First-principles data

Cs3 H1 I1 Rb1 Te1 (I4mm) by PBEsol+D3(BJ) -> mean electron effective mass 0.34 electron masses
Br3 I1 O4 Sc4 (Cm) by rVV10 -> mean electron effective mass 2.46 electron masses
Pb5 S1 Te4 (R3m) by HLE17 -> mean electron effective mass 0.56 electron masses
Li1 Na7 S4 (Pm) by r2SCAN+D3(BJ)-ATM -> mean electron effective mass 0.30 electron masses
Mg1 Pb2 Se5 Sn2 (Imm2) by r²SCAN (remark: doubtful: the gap is so narrow that the bands may be inverted) -> mean electron effective mass 0.19 electron masses
BeCdSe2 (Cm) by mBEEF -> mean electron effective mass 0.19 electron masses
Li4NI (R-3m) by LAK -> mean electron effective mass 0.42 electron masses
Al4 In1 Sb5 (I-4) by r2SCAN+D3(BJ) (remark: doubtful) -> mean electron effective mass 0.18 electron masses